At the r²SCAN level, interstitial hydrogen at a graded SiO₂/Si(001) interface (at a coverage of 0.84 × 10¹⁴ atoms cm⁻²) (remark: another sort of site lies lower; an idealized interface; this method failed its lab check) shows an E(impurity at interface) − E(impurity in bulk Si) of -0.19 eV and an electron potential energy step due to the dopant, SiO₂ side minus Si side of -0.25 eV.

At the HSE level, Pd in place of Ti at the interface of TiSi(010) on Si(110) (1.59×10¹⁴ per cm²) (remark: another sort of site lies lower; a nearly equal site gives another shift; the contact is strongly strained; an idealized interface; the same calculation in r2SCAN failed its lab check) shows an E(solute at interface) − E(solute in bulk TiSi) of -0.80 eV.

According to r²SCAN, interstitial sodium at an abrupt SiO₂/Si(111) interface (at a coverage of 1.95 × 10¹⁴ atoms cm⁻²) (remark: a lone dopant may differ; an idealized interface; this method failed its lab check) has an E(impurity at interface) − E(impurity in bulk Si) of -2.42 eV.

According to r²SCAN, F as an interstitial at the interface of SiO2 on Si0.5Ge0.5(001) (1.62×10¹⁴ per cm²) (remark: another sort of site lies lower; a lone dopant may differ; an idealized interface; this method failed its lab check) has an E(solute at interface) − E(solute in bulk Si₀.₅Ge₀.₅) of -1.67 eV.

According to r²SCAN, Mg in place of Al or Ga at the interface of Al0.5Ga0.5As on GaAs(001) (1.56×10¹⁴ per cm²) has an E(solute at interface) − E(solute in bulk GaAs) of 0.01 eV, an E(solute at interface) − E(solute in bulk Al₀.₅Ga₀.₅As) of -0.03 eV and an energy change on moving the impurity from the interior of GaAs to the interior of Al₀.₅Ga₀.₅As of 0.04 eV.

At the r²SCAN level, Ga in place of Si at the interface of CoSi2(001) on Si(001), sevenfold (0.84×10¹⁴ per cm²) (remark: another sort of site lies lower; a nearly equal site gives another shift; the contact is strongly strained; an idealized interface; this method failed its lab check) shows an E(impurity at interface) − E(impurity in bulk Si) of -0.47 eV and an E(solute at interface) − E(solute in bulk CoSi₂) of -0.43 eV.

At the HSE level, substitutional S on the Si site at the WSi₂(110)/Si(001) interface (at a coverage of 1.12 × 10¹⁴ atoms cm⁻²) (remark: the reference site may not be converged; an idealized interface; the same calculation in r2SCAN failed its lab check) shows an E(impurity at interface) − E(impurity in bulk Si) of -2.42 eV, an E(solute at interface) − E(solute in bulk WSi₂) of -2.68 eV and a partition energy in WSi₂ relative to Si of 0.26 eV.

According to HSE, Sc in place of Ni at the interface of NiGe(010) on Ge(001) (1.55×10¹⁴ per cm²) (remark: another sort of site lies lower; a lone dopant may differ; an idealized interface; the same calculation in r2SCAN failed its lab check) has an E(solute at interface) − E(solute in bulk NiGe) of -1.45 eV.

According to r²SCAN, interfacial B_Si in the C49-TiSi₂(021)/Si(110) contact (at a coverage of 0.6 × 10¹⁴ atoms cm⁻²) (remark: the contact is strongly strained; the reference site may not be converged; an idealized interface; this method failed its lab check) has an E(impurity at interface) − E(impurity in bulk Si) of -0.79 eV and a segregation energy from bulk C49-TiSi₂ of -0.40 eV.

According to r²SCAN, NiSi₀.₅Ge₀.₅(101̄)/Si₀.₅Ge₀.₅(111) interface with Pt substituted for Ni (at a coverage of 0.94 × 10¹⁴ atoms cm⁻²) (remark: an idealized interface; this method failed its lab check) has an E(solute at interface) − E(solute in bulk NiSi₀.₅Ge₀.₅) of -0.25 eV and a dopant-induced shift of the electron Schottky barrier of -0.01 eV.

According to r²SCAN, the Si₀.₅Ge₀.₅/Si(001) heterostructure with an interfacial Ge or Si atom replaced by Te (at a coverage of 0.84 × 10¹⁴ atoms cm⁻²) (remark: the alloy is an ordered stand-in) has an E(impurity at interface) − E(impurity in bulk Si) of 0.02 eV and an E(solute at interface) − E(solute in bulk Si₀.₅Ge₀.₅) of -0.11 eV.

According to HSE, Cl as an interstitial at the interface of TiSi(010) on Si(110) (1.59×10¹⁴ per cm²) (remark: another sort of site lies lower; the contact is strongly strained; this method puts another site lower; a lone dopant may differ; an idealized interface; the same calculation in r2SCAN failed its lab check) has an E(impurity at interface) − E(impurity in bulk Si) of -2.19 eV, an E(solute at interface) − E(solute in bulk TiSi) of -4.46 eV and a partition energy in TiSi relative to Si of 2.27 eV.

According to r²SCAN, S_As or S_P at the In₀.₅Al₀.₅As/InP(001) interface (at a coverage of 0.72 × 10¹⁴ atoms cm⁻²) has an E(solute at interface) − E(solute in bulk InP) of 0.01 eV and an E(solute at interface) − E(solute in bulk In₀.₅Al₀.₅As) of -0.07 eV.

At the r²SCAN level, Be_Al, Be_Ga or Be_In at the In₀.₅Al₀.₅P/In₀.₅Ga₀.₅P(001) interface (at a coverage of 1.55 × 10¹⁴ atoms cm⁻²) shows an E(solute at interface) − E(solute in bulk In₀.₅Ga₀.₅P) of 0.03 eV, an E(solute at interface) − E(solute in bulk In₀.₅Al₀.₅P) of -0.19 eV and an energy change on moving the impurity from the interior of In₀.₅Ga₀.₅P to the interior of In₀.₅Al₀.₅P of 0.22 eV.

According to r²SCAN, substitutional As on the Ge site at the NiGe(101)/Ge(111) interface (at a coverage of 1.79 × 10¹⁴ atoms cm⁻²) (remark: a lone dopant may differ; an idealized interface; this method failed its lab check) has an E(impurity at interface) − E(impurity in bulk Ge) of -1.31 eV, an E(solute at interface) − E(solute in bulk NiGe) of -0.58 eV, a partition energy in NiGe relative to Ge of -0.73 eV and a dopant-induced shift of the electron Schottky barrier of 0.02 eV.

At the r²SCAN level, substitutional Ga on the Si site at the TiSi(101)/Si(001) interface (at a coverage of 1.69 × 10¹⁴ atoms cm⁻²) (remark: a nearly equal site gives another shift; an idealized interface; this method failed its lab check) shows an E(impurity at interface) − E(impurity in bulk Si) of -0.92 eV, an E(solute at interface) − E(solute in bulk TiSi) of -0.69 eV, a partition energy in TiSi relative to Si of -0.23 eV and a dopant-induced shift of the electron Schottky barrier of -0.03 eV.

According to r²SCAN, In in place of Si at the interface of SiO2 on Si(001), abrupt model (0.42×10¹⁴ per cm²) (remark: an idealized interface; this method failed its lab check) has an E(impurity at interface) − E(impurity in bulk Si) of -0.20 eV.

At the r²SCAN level, substitutional Ga on the Ge site at the PdGe(001)/Ge(111) interface (at a coverage of 1.2 × 10¹⁴ atoms cm⁻²) (remark: an idealized interface; this method failed its lab check) shows an E(impurity at interface) − E(impurity in bulk Ge) of -0.77 eV, an E(solute at interface) − E(solute in bulk PdGe) of -0.13 eV, a partition energy in PdGe relative to Ge of -0.64 eV and a dopant-induced shift of the electron Schottky barrier of -0.01 eV.

According to HSE, Sc impurity at the Pt site of the PtSi(001)/Si(001) heterointerface (at a coverage of 0.84 × 10¹⁴ atoms cm⁻²) (remark: another sort of site lies lower; an idealized interface; the same calculation in r2SCAN failed its lab check) has an E(solute at interface) − E(solute in bulk PtSi) of -1.69 eV and a dopant-induced shift of the electron Schottky barrier of -0.03 eV.

According to r²SCAN, Zn_Al or Zn_Ga at the AlAs/GaAs(001) interface (at a coverage of 0.78 × 10¹⁴ atoms cm⁻²) has an E(solute at interface) − E(solute in bulk GaAs) of 0.05 eV and an E(solute at interface) − E(solute in bulk AlAs) of -0.24 eV.

According to HSE, interstitial O at the ScSi(010)/Si(001) interface (at a coverage of 1.69 × 10¹⁴ atoms cm⁻²) (remark: an idealized interface; the same calculation in r2SCAN failed its lab check) has an E(impurity at interface) − E(impurity in bulk Si) of -1.23 eV, an E(solute at interface) − E(solute in bulk ScSi) of -0.09 eV and a partition energy in ScSi relative to Si of -1.14 eV.

According to r²SCAN, Se in place of Ge at the interface of GaAs on Ge(001) (1.55×10¹⁴ per cm²) has an E(impurity at interface) − E(impurity in bulk Ge) of -0.37 eV and a change in the band offsets of GaAs relative to Ge of 0.37 eV.

According to HSE, Pd in place of Ni at the interface of NiSi0.5Ge0.5(010) on Si0.5Ge0.5(001) (1.62×10¹⁴ per cm²) (remark: an idealized interface; the same calculation in r2SCAN failed its lab check) has an E(solute at interface) − E(solute in bulk NiSi₀.₅Ge₀.₅) of -0.26 eV and a dopant-induced shift of the electron Schottky barrier of -0.01 eV.

According to r²SCAN, Si_Al, Si_Ga or Si_In at the In₀.₅Al₀.₅P/In₀.₅Ga₀.₅P(001) interface (at a coverage of 1.55 × 10¹⁴ atoms cm⁻²) has an E(solute at interface) − E(solute in bulk In₀.₅Ga₀.₅P) of 0.01 eV, an E(solute at interface) − E(solute in bulk In₀.₅Al₀.₅P) of -0.17 eV and an energy change on moving the impurity from the interior of In₀.₅Ga₀.₅P to the interior of In₀.₅Al₀.₅P of 0.19 eV.

At the HSE level, Pt_Co at the 7-fold CoSi₂(001)/Si(001) interface (at a coverage of 1.69 × 10¹⁴ atoms cm⁻²) (remark: the contact is strongly strained; an idealized interface; the same calculation in r2SCAN failed its lab check) shows an E(solute at interface) − E(solute in bulk CoSi₂) of -0.46 eV.

According to r²SCAN, TiN(111) contact to 4H-SiC(0001) with interstitial Cl at the interface (at a coverage of 0.76 × 10¹⁴ atoms cm⁻²) (remark: the contact is strongly strained; an idealized interface; this method failed its lab check on Si and Ge) has an E_seg (bulk 4H-SiC → interface) of -2.90 eV and an E(solute at interface) − E(solute in bulk TiN) of -1.21 eV.

According to HSE, NiGe(010)/Ge(001) interface with Zr substituted for Ni (at a coverage of 1.55 × 10¹⁴ atoms cm⁻²) (remark: another sort of site lies lower; a lone dopant may differ; an idealized interface; the same calculation in r2SCAN failed its lab check) has an E(solute at interface) − E(solute in bulk NiGe) of -1.49 eV.

At the r²SCAN level, Te substituting for Si at the sevenfold-coordinated CoSi₂(001)/Si(001) interface (at a coverage of 0.84 × 10¹⁴ atoms cm⁻²) (remark: the contact is strongly strained; an idealized interface; this method failed its lab check) shows an E(impurity at interface) − E(impurity in bulk Si) of -1.36 eV and an E(solute at interface) − E(solute in bulk CoSi₂) of -1.05 eV.

According to HSE, interstitial Cu at the NiGe(001)/Ge(001) interface (at a coverage of 1.03 × 10¹⁴ atoms cm⁻²) (remark: another sort of site lies lower; the contact is strongly strained; an idealized interface; the same calculation in r2SCAN failed its lab check) has an E(impurity at interface) − E(impurity in bulk Ge) of -1.89 eV, an E(solute at interface) − E(solute in bulk NiGe) of -1.34 eV and a partition energy in NiGe relative to Ge of -0.55 eV.

According to r²SCAN, Ni substituting for Ti at the C54-TiSi₂(311)/Si(111) interface (at a coverage of 0.43 × 10¹⁴ atoms cm⁻²) (remark: another sort of site lies lower; the contact is strongly strained; an idealized interface; this method failed its lab check) has a difference in dopant formation energy, interface minus bulk C54-TiSi₂ of -1.51 eV.

According to HSE, substitutional P on the Si site at the TiSi(111)/Si(001) interface (at a coverage of 1.12 × 10¹⁴ atoms cm⁻²) (remark: the reference site may not be converged; an idealized interface; the same calculation in r2SCAN failed its lab check) has an E(impurity at interface) − E(impurity in bulk Si) of -1.27 eV, an E(solute at interface) − E(solute in bulk TiSi) of -0.36 eV and a partition energy in TiSi relative to Si of -0.91 eV.

According to HSE, Al in place of Si at the interface of CoSi2(001) on Si(001), sevenfold (1.69×10¹⁴ per cm²) (remark: another sort of site lies lower; the contact is strongly strained; an idealized interface; the same calculation in r2SCAN failed its lab check) has an E(impurity at interface) − E(impurity in bulk Si) of -1.34 eV, an E(solute at interface) − E(solute in bulk CoSi₂) of -0.23 eV and a partition energy in CoSi₂ relative to Si of -1.11 eV.